Calculated properties

α-aluminum oxide, F–Hf complex (F_O–Hf_Al), charge -1, spin 1/2, about C1 symmetry, nucleus: O with 4 Al at 1.87 to 2.01 Å, 3.32 Å from the atom with the most spin by r²SCAN on HSE06 geometries => quadrupole coupling eQVzz/h of ¹⁷O 2.39 MHz, net spin on the atom (in its Voronoi cell) 0.065 electrons
ordered Hf₀.₅Zr₀.₅O₂ [Pc, no. 7], La–Sc complex (La_Zr–Sc_Hf), polar orthorhombic phase, Hf and Zr in alternate (001) planes, charge -1, spin 1/2, about C1 symmetry, nucleus: O with 1 O at 2.09 Å, 1 Hf at 2.16 Å, 2 Zr at 2.18 to 2.23 Å and 1 Sc at 2.40 Å, 2.09 Å from the atom with the most spin by r²SCAN on HSE06 geometries (remark: this charge is never the stable one) => quadrupole coupling eQVzz/h of ¹⁷O -5.68 MHz, net spin on the atom (in its Voronoi cell) 0.376 electrons
monoclinic hafnia, Si–Zr complex (Si_Hf–Zr_Hf), charge -1, spin 1/2, about C1 symmetry, nucleus: O with 1 Si at 1.67 Å and 2 Hf at 2.11 to 2.19 Å, 1.67 Å from the atom with the most spin by r²SCAN on HSE06 geometries => quadrupole coupling eQVzz/h of ¹⁷O -3.20 MHz, net spin on the atom (in its Voronoi cell) 0.051 electrons
monoclinic ZrO2 [P21/c], N on O's site next to Ti on Zr's site, charge +2, spin 1/2, on the O site with 3 Zr at a mean 2.09 Å, about C1 symmetry, nucleus: O with 1 N at 1.36 Å, 2 Zr at 2.26 to 2.28 Å and 1 Ti at 2.28 Å, 1.36 Å from the atom with the most spin by r²SCAN on HSE06 geometries => quadrupole coupling eQVzz/h of ¹⁷O -11.1 MHz, net spin on the atom (in its Voronoi cell) 0.121 electrons
β-gallium(III) oxide, N–Sn complex (N_O–Sn_Ga), charge +1, spin 1/2, on the Ga site with 6 O at a mean 2.00 Å and the O site with 3 Ga at a mean 1.87 Å, about Cs symmetry, nucleus: O with 3 Ga at 1.84 to 1.97 Å, 2.91 Å from the atom with the most spin by r²SCAN on HSE06 geometries => quadrupole coupling eQVzz/h of ¹⁷O 5.73 MHz, net spin on the atom (in its Voronoi cell) 0.035 electrons
hafnium silicate [I4₁/amd, no. 141], F–Si complex (F_O–Si_Hf), charge +2, spin 1/2, about C1 symmetry, nucleus: O with 2 Si at 1.71 to 1.77 Å and 1 Hf at 2.56 Å, 2.64 Å from the atom with the most spin by r²SCAN on HSE06 geometries => quadrupole coupling eQVzz/h of ¹⁷O -6.45 MHz, net spin on the atom (in its Voronoi cell) 0.028 electrons